DFT results

compound	system	theory	remark	segregation energy relative to the most stable bulk Ru site (negative = bound) [eV]
interstitial C at the asymmetric 22° grain boundary (10 -9 -1 7)/(5 -11 6 7) in hcp Ru	site ranked 85 of 101 from the most stable by a learned potential, 0.84 solute atoms per nm²	RPBE	not checked against measurements	0.04